DFT results

When Ti2W8Se13S16 in No. 2 is calculated with r²SCAN+rVV10, the total magnetic moment per atom is 0.00 μB/atom.
We ran r²SCAN+rVV10 on H2SiCO in No. 24 and found that its total magnetic moment per atom is 0.00 μB/atom.
We ran r²SCAN on NbP in No. 187 and found that its total magnetic moment per atom is 0.00 μB/atom.
We ran r²SCAN on Li3CuGa4Si8O24 in No. 1 and found that its total magnetic moment per atom is 0.00 μB/atom.
We ran r²SCAN on Ta3Be2Si in No. 62 and found that its total magnetic moment per atom is 0.00 μB/atom.
We ran r²SCAN on ordered TaCo2Ga0.75Al0.25 in No. 221 and found that its total magnetic moment per atom is 0.50 μB/atom.
We ran r²SCAN+rVV10 on Sr2ZnN2 in I4/mmm and found that its total magnetic moment per atom is 0.00 μB/atom.
We ran r²SCAN on FeCo2Si3 in No. 19 and found that its total magnetic moment per atom is 0.00 μB/atom.
When Na2AgSb in No. 63 is calculated with r²SCAN, the total magnetic moment per atom is 0.00 μB/atom.
We ran r²SCAN on LaTaO4 in C2/c and found that its total magnetic moment per atom is 0.00 μB/atom.
When Ca3GeO5 in P4/ncc is calculated with r²SCAN+rVV10, the total magnetic moment per atom is 0.00 μB/atom.
When Pt6SnSb in P4mm is calculated with r²SCAN, the total magnetic moment per atom is 0.00 μB/atom.
When TaPt9Sn2 in P63/mmc is calculated with r²SCAN, the total magnetic moment per atom is 0.00 μB/atom.
We ran r²SCAN on BaSrLuH7 in No. 15 and found that its total magnetic moment per atom is 0.00 μB/atom.
We ran r²SCAN+U on FeInGaO4 in No. 10 and found that its total magnetic moment per atom is 0.00 μB/atom.
When FeAu in P4/nmm is calculated with r²SCAN, the total magnetic moment per atom is 1.50 μB/atom.